Compound & System & Functional & Remark & Result \\
\hline
NEt3 adsorbed on α-cristobalite SiO2(101) with 4.9 single silanols per nm² & coverage 0.61 per nm², intact & r2SCAN+rVV10 & - & adsorbate net charge from Bader analysis 0.13 e; E$_{vac}$(after adsorption) − E$_{vac}$(before adsorption) -0.61 eV \\
SiHOC(CH$_3$)(CHC(CH$_3$)(O)) on Mo(110) & - & rev-vdW-DF2 & - & q$_{ads}$ (Bader) -1.67 e; adsorption-induced work function shift Δφ for a surface area of 1.12 nm² per adsorbate -0.66 eV; highest harmonic wavenumber of the adsorbate 3037 1/cm \\
Ru(EtCp)2 adsorbed on bare Ru(0001) & coverage 0.99 per nm², intact & r2SCAN+rVV10 & at best metastable, as a reacted form is lower in r2SCAN+rVV10 & adsorbate net charge from Bader analysis -0.05 e; work function change upon adsorption -1.75 eV \\